Computed values

At the DFT-r2SCAN level, SrSc(PO4)2 in C2/m shows a Vzz at the Sr nucleus of -6.75 ×10²¹ V/m², a ηQ(Sr) of 0.97, a magnitude of the Sr quadrupole coupling constant of 49.8 MHz, a maximum strontium nuclear quadrupole resonance (NQR) frequency of 7.63 MHz, a Vzz at the Sc nucleus of -1.87 ×10²¹ V/m² and a ηQ(Sc) of 0.61.